Computed values

* NiSi (Pmmn), cell chosen so that a < b: DFT-HSE06 (remark: not checked against measurements) specific Sharvin conductance, (001) plane 0.592 ×10¹⁵ S/m², specific Sharvin conductance, (100) plane 0.509 ×10¹⁵ S/m², specific Sharvin conductance, (010) plane 0.491 ×10¹⁵ S/m², specific Sharvin conductance, (110) plane 0.504 ×10¹⁵ S/m², specific Sharvin conductance, (101) plane 0.572 ×10¹⁵ S/m², specific Sharvin conductance, (011) plane 0.554 ×10¹⁵ S/m²
* C36 Cr2Ti (P6_3/mmc), r²SCAN geometry: DFT-HSE06 specific Sharvin conductance, (0001) plane 0.396 ×10¹⁵ S/m², specific Sharvin conductance, (10-10) plane 0.471 ×10¹⁵ S/m², specific Sharvin conductance, (11-20) plane 0.471 ×10¹⁵ S/m², specific Sharvin conductance, (10-11) plane 0.473 ×10¹⁵ S/m²